When CdF₅KRb₂ (space group Immm, orthorhombic) is calculated with r²SCAN, the distance to the next valence band is 0.11 eV.